Computed values

| Compound | System | Method | Remark | Core-level Mo 3d5/2 binding energy (from the Fermi level, calibrated to one measured line) [eV] | Core-level Mo 3d5/2 binding-energy shift (relative to the substrate's own line) [eV] |
|---|---|---|---|---|---|
| adsorbate-free Mo(110) | surface Mo atom (bonded to 10 Mo, and to Si of the adsorbate; 0.1 Å above the adsorbate-free surface's top heavy atom) beside the adsorbed product of the step SiH2* → SiH* + H* (earlier: SiH4 dissociates at its bond to H, then the fragment gives H to the face), coverage = 0.89/nm2 | PBEsol ΔSCF on r²SCAN+rVV10 geometries | its lab check passed, but had no case like this; the product may have lower forms | 227.76 | -0.14 |